Calculated properties

At the DD-RSH-CAM level, strontium replacing gallium in luzonite-type AlGa₃As₄ (chemically ordered alloy) (remark: a lower state may be missing; this method missed its lab check on levels) shows an emission width at 300 K (electron capture at charge 0) of 0.18 eV. According to DD-RSH-CAM, ruthenium replacing magnesium in Al₂MgO₄ spinel has an emission width at 300 K (hole capture at charge 0) of 0.75 eV. According to DD-RSH-CAM, gold replacing gallium in CuAu-ordered AlGaAs₂ (chemically ordered alloy) has an emission width at 300 K (hole capture at charge -2) of 0.20 eV. At the DD-RSH-CAM level, iridium replacing aluminum in AlGaSb₂ (space group No. 115) (chemically ordered alloy) (remark: a lower state may be missing) shows an emission width at 300 K (hole capture at charge -1) of 0.20 eV. At the HSE06 level, iron replacing aluminum in Al₇BN₈ (space group No. 8) (atomically ordered alloy, substitution at the 4b Wyckoff site, 4 neighbouring N atoms, average site–N distance 1.90 Å) (remark: this method missed its lab check on levels) shows an emission width at 300 K (hole capture at charge -1) of 0.60 eV. According to DD-RSH-CAM, palladium replacing antimony in stibnite Sb₂S₃ (space group No. 62) (at the 4c position, 5 × S at ⟨d⟩ = 2.70 Å) has an emission width at 300 K (electron capture at charge 0) of 0.46 eV. At the DD-RSH-CAM level, silver replacing hafnium in CdI2-type HfS₂ (remark: a lower state may be missing) shows an emission width at 300 K (electron capture at charge -1) of 0.39 eV. According to DD-RSH-CAM, the titanium interstitial in Al₈SbAs₇ (space group No. 216) (chemically ordered alloy) (remark: a lower state may be missing; this method missed its lab check on levels) has an emission width at 300 K (electron capture at charge +2) of 0.22 eV.